First-principles data

According to r²SCAN+D3(BJ), C9H8ClNO3 (P-1) (remark: doubtful) has a hole conductivity effective mass (directional harmonic mean) of 4.224 mₑ.
According to r²SCAN, 27R-silicon carbide (R3m) has a hole conductivity effective mass (directional harmonic mean) of 0.600 mₑ. In the lab, SiC (4H, P63mc) shows a hole mass of 1 m_e (300 K).
At the LDA level, post-aragonite calcium carbonate (Pmmn) (remark: doubtful) shows a hole conductivity effective mass (directional harmonic mean) of 1.380 mₑ.
At the GGA-PBEsol level, GaB4As3PSb (P1) (ε_biax = +2% in the (100) plane) shows a hole conductivity effective mass (directional harmonic mean) of 0.229 mₑ, an energy relative to the unstrained structure of 10.26 meV atom⁻¹ and a mean biaxial stress (tension positive) of 5.189 GPa.
According to vdW-DF-cx, Ga2BPAs2 (Imm2) has a hole conductivity effective mass (directional harmonic mean) of 0.172 mₑ.
At the GGA-PBEsol level, Ta4Li3RbO12 (Im-3) (remark: doubtful) shows a hole conductivity effective mass (directional harmonic mean) of 2.579 mₑ.
At the rev-vdW-DF2 level, Sn2MgI6 (C2/m) shows a hole conductivity effective mass (directional harmonic mean) of 1.099 mₑ.
At the r²SCAN level, zinc metasilicate (R32) (remark: doubtful) shows a hole conductivity effective mass (directional harmonic mean) of 1.300 mₑ.
According to r²SCAN+rVV10, Mg2Ge3ZnO6 (Pm) has a hole conductivity effective mass (directional harmonic mean) of 1.298 mₑ and a median energy of optical transitions of 6.348 eV.
At the rev-vdW-DF2 level, LuAlH6 (R-3m) (remark: doubtful) shows a hole conductivity effective mass (directional harmonic mean) of 0.426 mₑ.
According to mBJ, Sc2InGaO6 (R3) (+1.5% uniaxial strain along [11-20]) (remark: doubtful) has a hole conductivity effective mass (directional harmonic mean) of 2.453 mₑ.
According to GGA-PBEsol, Pb4SSeTe2 (Imma) has a hole conductivity effective mass (directional harmonic mean) of 0.102 mₑ.
At the r²SCAN level, GaMnSi (Pnma) (remark: doubtful) shows a hole conductivity effective mass (directional harmonic mean) of 1.185 mₑ.
According to r²SCAN, ZnCoBa2O2S2 (P3m1) has a hole conductivity effective mass (directional harmonic mean) of 2.800 mₑ and a highest spin magnetic moment among all atomic sites of 2.506 Bohr magnetons.
According to HSE, FrKMnF5 (Pmmm) (+5.4% shear strain between [001] and [100]) (remark: doubtful) has a hole conductivity effective mass (directional harmonic mean) of 2.596 mₑ.
At the LDA level, Na3TeF (Pm-3m) (ε_biax = +1% in the (001) plane) shows a hole conductivity effective mass (directional harmonic mean) of 0.726 mₑ, an energy relative to the unstrained structure of 0.985 meV atom⁻¹ and a mean biaxial stress (tension positive) of 0.810 GPa.
At the r²SCAN level, TiLaNO2 (I2_12_12_1) (ε_biax = +2% in the (001) plane) (remark: doubtful) shows a hole conductivity effective mass (directional harmonic mean) of 0.988 mₑ.
At the HLE17 level, quicklime (ε_biax = -3.6% in the (110) plane) shows a hole conductivity effective mass (directional harmonic mean) of 1.039 mₑ.
At the SCAN level, TaRb3Se4 (I-43m) shows a hole conductivity effective mass (directional harmonic mean) of 1.257 mₑ.
At the AM05 level, Hg2ZnMg3S4Se2 (P1) shows a hole conductivity effective mass (directional harmonic mean) of 0.456 mₑ.
According to GGA-PBEsol, Rb2Sb2TeSe3 (P1) (remark: doubtful: two programs disagree under PBEsol) has a hole conductivity effective mass (directional harmonic mean) of 1.684 mₑ.
At the r²SCAN level, AgLaCa2Se4 (Cmmm) (remark: doubtful) shows a hole conductivity effective mass (directional harmonic mean) of 0.569 mₑ.
At the GGA-PBEsol level, Mg2Pb3Se3S2 (Imm2) (+1.5% uniaxial strain along [100], other dimensions held) shows a hole conductivity effective mass (directional harmonic mean) of 0.289 mₑ, an energy relative to the unstrained structure of 1.654 meV atom⁻¹ and a stress along the uniaxial loading direction (positive for tension) of 1.490 GPa.
At the SCAN+rVV10 level, MgTlSbBr6 (P-31c) shows a hole conductivity effective mass (directional harmonic mean) of 0.889 mₑ and a total energy with respect to the P312-ordered phase of 0.027 meV atom⁻¹.
According to LDA+U, PtNiCa2O6 (P-3m1) (remark: doubtful) has a hole conductivity effective mass (directional harmonic mean) of 1.588 mₑ.
At the HLE16 level, CrMgRbCl6 (P312) (at the lattice parameters of RbMgCrBr6) (remark: doubtful) shows a hole conductivity effective mass (directional harmonic mean) of 7.260 mₑ.
According to r²SCAN+rVV10, HfLaNO2 (Pmma) (at a pressure of 7.5 GPa) has a hole conductivity effective mass (directional harmonic mean) of 0.618 mₑ.
At the GGA-PBEsol level, Cs2HfI3Cl3 (Fmm2) shows a hole conductivity effective mass (directional harmonic mean) of 0.656 mₑ.
At the GGA-PBEsol level, HgMgS2 (P3m1) shows a hole conductivity effective mass (directional harmonic mean) of 0.298 mₑ, a G_VRH of 16.09 GPa, a Hill-averaged Young's modulus of 44.22 GPa, a C11 of 82.60 GPa and a C12 of 51.43 GPa.
At the WC level, B-vanadium(V) oxide (C2/c) shows a hole conductivity effective mass (directional harmonic mean) of 1.745 mₑ.
According to HLE16, BiSrCs (P4/nmm) (at a pressure of 2 GPa) (remark: doubtful) has a hole conductivity effective mass (directional harmonic mean) of 1.218 mₑ.
According to GGA-PBEsol, wurtzite beryllia (under uniaxial strain of -3.6% in the [1-100] direction) has a hole conductivity effective mass (directional harmonic mean) of 1.065 mₑ, an energy relative to the unstrained structure of 11.45 meV atom⁻¹ and a stress along the uniaxial loading direction (positive for tension) of -14.46 GPa.